DFT results

| Compound | Space group | Functional | Energy relative to the composition-weighted average of Al2Se5 and Al2Te5 in their I4/m forms [meV atom⁻¹] |
|---|---|---|---|
| Al2Te3Se2 | #8 | PET-OMAD-S (machine-learned potential) | 64.72 |